First-principles data

crystal  symmetry  system  method  remark  result
trigonal Pt2Al3  P-3m1  free-standing (10-10) nanofilm (thickness 0.8 nm), 7 atomic planes, top and bottom surfaces terminated by aluminum  RPBE on rescaled r²SCAN geometries  this method missed its lab check on elements' work functions  work function 3.76 eV
amorphous In-Ga-O with In:Ga = 2:1  -  In atom (bonded to 6 O; to 5 O without the defect; 3.28 Å from the defect) at interstitial H (charge -1; as a hydroxyl; nearest metals Ga at 2.5 Å, In at 2.5 Å, In at 2.9 Å, In at 2.9 Å and Ga at 2.9 Å)  HSE06 on r²SCAN geometries  such values missed their lab check, which had only other elements; a learned potential made the glass; metals trap two of the electrons, and in HSE06 such forms are almost never as stable as charge +1; includes a lasting rearrangement of the glass  quadrupole coupling C_Q of ¹¹⁵In -353 MHz
wurtzite AlN  P63mc  Ga on Al's site next to Zn on Al's site, charge +1, spin 1, about Cs symmetry, nucleus: Zn with 4 N at 1.92 to 2.15 Å, part of the defect, 2.15 Å from the atom with the most spin  r²SCAN on HSE06 geometries  the isotropic part lacks core polarization  isotropic ⁶⁷Zn hyperfine coupling a -49.5 MHz; axial ⁶⁷Zn hyperfine coupling b (A∥ = a + 2b) -1.65 MHz
amorphous Ga-Zn-O with Ga:Zn = 2:1  -  Ga atom (bonded to 4 O at 1.81 to 1.90 Å) (the lower in coupling of 2 such), pristine structure from quench run 4  HSE06 on r²SCAN geometries  such values missed their lab check; a learned potential made the glass  quadrupole coupling C_Q of ⁷¹Ga -15.8 MHz